First-principles data

PBEsol predicts that a stack of monoclinic HfO2(010) between Pt(111) electrodes (remark: one small model of the interface) has a sheet density of Bader electrons gained by the electrode of 0.63 per nm².
HSE06 predicts that a stack of amorphous HfO2 between TiN(001) electrodes with 5.2 more O per nm² (remark: one small model of the interface) has a sheet density of Bader electrons gained by the electrode of -5.50 per nm².
LAK predicts that a tungsten-electrode MIM stack, W(110)/a-HfO2/W(110) (remark: one small model of the interface) has a sheet density of Bader electrons gained by the electrode of -1.74 per nm².
r2SCAN predicts that a tungsten-electrode MIM stack, W(110)/a-Al2O3/W(110) (remark: one small model of the interface) has a sheet density of Bader electrons gained by the electrode of -1.10 per nm².
HSE06 gives a stack of monoclinic HfO2(001) between TaN(001) electrodes (remark: one small model of the interface) a sheet density of Bader electrons gained by the electrode of -1.43 per nm².
r2SCAN gives a TiN/a-Al2O3/TiN metal–insulator–metal (MIM) stack with (001) electrode faces (remark: one small model of the interface) a sheet density of Bader electrons gained by the electrode of 0.47 per nm².
PBEsol gives a stack of amorphous SiO2 between TaN(001) electrodes with 4.0 more O per nm² (remark: one small model of the interface) a sheet density of Bader electrons gained by the electrode of -4.63 per nm².
PBEsol predicts that a W(110)/a-SiO2/W(110) stack with 1.8 additional O atoms per nm² (remark: one small model of the interface) has a sheet density of Bader electrons gained by the electrode of -4.72 per nm².
HSE06 predicts that a platinum-electrode MIM stack, Pt(111)/a-ZrO2/Pt(111) (remark: one small model of the interface; run without spin) has a sheet density of Bader electrons gained by the electrode of 0.71 per nm².
HSE06 predicts that a stack of orthorhombic Hf0.5Zr0.5O2 between TiN(111) electrodes (remark: one small model of the interface; run without spin) has a sheet density of Bader electrons gained by the electrode of -6.00 per nm².
LAK gives a stack of monoclinic ZrO2(010) between TiN(001) electrodes with 5.5 more O per nm² (remark: one small model of the interface) a sheet density of Bader electrons gained by the electrode of -6.34 per nm².
LAK predicts that a stack of amorphous HfO2 and amorphous SiO2 between TiN(001) electrodes with 1.7 more O per nm² (remark: one small model of the interface) has a sheet density of Bader electrons gained by the electrode of -2.37 per nm².